a collision-limit estimate on CCSD(T)//PBE0-D3(BJ) predicts that the gas-phase reaction Rh(EtCp)(CO)2 → Rh(EtCp)(CO) + CO (remark: not checked against measurements; a ground state's spin is unsure) has a log10 of an upper bound on the high-pressure rate constant in s⁻¹ (200 °C) of -6.4, a log10 of an upper bound on the high-pressure rate constant in s⁻¹ (300 °C) of -2.1 and a log10 of an upper bound on the high-pressure rate constant in s⁻¹ (400 °C) of 0.9. B3LYP-D4/C-PCM predicts that the second intermediate in the aqueous cleavage of the Ge-N bond of Ge(OH)3-NH2 (a cluster model of the oxidised surface of a nitride of Ge) by acid hydrolysis with H3O⁺ (3 further explicit waters, etchant at 1 mol/L, associative path; at this point: adduct) has a Ge-N distance (bond to the leaving group) of 2.053 Å. HSE06//r2SCAN+rVV10 predicts that the reaction O(surface) + Br2(g) → 2 Br(surface) + 1/2 O2(g) on initially clean a-InGaZnO4 after O → 2 Br exchange at 3.4 O sites per nm² (1.16 nm² surface cell) (remark: not checked against measurements; a rebuilt layer, which a real surface needn't reach; one patch of a glass that a learned potential made) has a mean reaction energy (from zero up to this coverage) of -0.87 eV. r2SCAN+rVV10 predicts that perovskite SrTiO3 with 1 Mg_Ti and 2 Nb_Ti substitutions in 4 formula units (minimum-energy configuration among those examined, symmetry P1, at zero applied stress) (remark: not checked against measurements) has a share of O in the valence band edge of 0.97, a share of Ti in the conduction band edge of 0.53, a share of Nb in the conduction band edge of 0.36 and a share of O in the conduction band edge of 0.09. r2SCAN+rVV10 predicts that tetragonal (P42/nmc) Hf0.5Zr0.5O2 with Nb on 12.5% of the cation sites and N on 6.25% of the anion sites (stress-free, one quasi-random Hf14Zr14Nb4O60N4 cell) has a mean Bader charge of Nb of 2.72 e, a mean Bader charge of Hf of 2.73 e, a mean Bader charge of Zr of 2.69 e, a mean Bader charge of O of -1.34 e and a mean Bader charge of N of -1.55 e. r²SCAN predicts that antipolar orthorhombic (Pbca) Hf0.5Zr0.5O2 with Ti on 6.25% of the cation sites (clamped to the polar phase's (001) plane at +1% biaxial strain, in its own lowest orientation, one quasi-random Hf15Zr15Ti2O64 cell) (remark: not checked against measurements) has a shortest edge of the pseudocubic cell of 4.965 Å, a middle edge of the pseudocubic cell of 5.081 Å and a longest edge of the pseudocubic cell of 5.318 Å. detailed balance with unit sticking on r2SCAN+rVV10//rev-vdW-DF2 gives I2 adsorbed on Al-terminated Al3Ta(110) (remark: the same calculation in rev-vdW-DF2 missed its lab check on binding energies; some starts fell apart, so it may be short-lived) a log10 of the desorption rate constant in s⁻¹ (200 °C) of 0.0, a log10 of the desorption rate constant in s⁻¹ (300 °C) of 2.6 and a log10 of the desorption rate constant in s⁻¹ (400 °C) of 4.4. LAK on r2SCAN geometries predicts that an In atom (neighbours O at 2.12, 2.13, 2.15 and 2.28 Å; nearest metal Zn at 3.02 Å; 3.48 Å from the defect) with the most spin in its sphere at an O vacancy holding one H (charge 0; as H on metal; the missing O was bonded to 1 In, 1 Ga and 2 Zn; nearest metals Zn at 1.9 Å, Ga at 2.0 Å, In at 2.1 Å, Zn at 2.3 Å and Zn at 3.4 Å) in amorphous oxide with a metal composition of In:Ga:Zn = 1:1:2 (remark: not checked against measurements; a learned potential made the glass; it may ionize in a larger cell; the isotropic part lacks core polarization; this form is never the stable one in HSE06) has an isotropic ¹¹⁵In hyperfine coupling of 2293 MHz, a principal ¹¹⁵In hyperfine value (smallest in size) of 2232 MHz, a principal ¹¹⁵In hyperfine value (middle in size) of 2236 MHz and a principal ¹¹⁵In hyperfine value (largest in size) of 2412 MHz. PBEsol ΔSCF on r2SCAN+rVV10 geometries gives an F atom (in C4F6; bonded to C; F-C 1.36 Å; one of 4 alike) of reacted hexafluorobutadiene (inserted into a surface Si-O bond) on dehydrated amorphous SiO2 with strained, exposed Si sites and 1.4 free OH/nm² (adsorption density 0.69 nm⁻²) (remark: its lab check passed, but had no case like this; one small patch, and a learned potential made the glass; the surface is metastable, as it has a lower form; other products may be lower) a core-level F 1s binding energy (from the vacuum level of the adsorbate-free surface, calibrated to one measured line) of 693.09 eV. B3LYP-D4/C-PCM predicts that the second intermediate in the aqueous cleavage of the Si-O bond of Si(OH)F2-OSiH3 (a cluster model of SiO2) by HO2⁻ (keeping its O-O bond) (3 further explicit waters, etchant at 1 mol/L, associative path; at this point: adduct) has a Si-O distance (bond to the leaving group) of 1.722 Å. optB88-vdW//rev-vdW-DF2 predicts that the loss of one O atom from adsorbed WOF2 to the W(110) surface, leaving WF2* and O* (remark: the same calculation in rev-vdW-DF2 missed its lab check; the barrier may be too low, as DFT didn't follow the whole path) has an activation barrier from the adsorbed reactant of 0.35 eV and an energy of the transition state relative to the gas-phase reactant of -4.26 eV. binary-encounter-Bethe (BEB) theory on Hartree-Fock orbitals with an ωB97M-V threshold predicts that gaseous Ni(MeCp) (name: (methylcyclopentadienyl)nickel) (remark: not checked against measurements; Hartree-Fock's electronic state may differ from DFT's) has a total electron-impact ionization cross section at 8 eV of 0.385 Å², a total electron-impact ionization cross section at 10 eV of 1.29 Å², a total electron-impact ionization cross section at 12 eV of 2.14 Å², a total electron-impact ionization cross section at 15 eV of 3.61 Å², a total electron-impact ionization cross section at 20 eV of 6.73 Å² and a total electron-impact ionization cross section at 30 eV of 11.5 Å².